Within HSE06 hybrid DFT, PdPt4S8 in R-3m, rhombohedral is found to have a calculated band gap in the presence of spin-orbit coupling of 0.00 eV.